Calculated properties

[DFT-r2SCAN] triclinic Fe3Al3Sn2 (space group P-1, triclinic): heat of formation = 0.06 eV/atom
[DFT-r2SCAN] cubic LuRh (space group Pm-3m, cubic): heat of formation = -1.00 eV/atom
[r²SCAN+rVV10] orthorhombic SbSe2 (space group Cmc21, orthorhombic): heat of formation = -0.23 eV/atom
[DFT-r2SCAN] monoclinic K2Mg3H8 (space group C2/m, monoclinic): heat of formation = -0.30 eV/atom